First-principles data

crystal  case  method  remark  result
free-standing HfO₂ slab (parent phase: monoclinic P21/c, orientation: (111), cation layers: 6)  bare, 1 Si_Hf per 49 Å² cell, dopants in the surface cation layer  one-shot HSE06 on r2SCAN+rVV10 orbitals and geometries  not checked against measurements  reaction energy for Si doping from alpha-cristobalite, expelling monoclinic-phase HfO₂ 0.547 eV per Si
free-standing ZrO₂ slab (parent phase: polar orthorhombic Pca21, orientation: (111), cation layers: 6)  polar axis c, with 1 × (OH⁻ added on the positive face and H⁺ added on the negative face), doped with 1 Si for Zr per 46 Å² cell, dopants in the outermost cation layer at the polarization's negative face  LDA on r2SCAN+rVV10 geometries  not checked against measurements; includes a lasting rearrangement of the host  reaction energy for Si doping from alpha-cristobalite, expelling monoclinic-phase ZrO₂ 0.472 eV per Si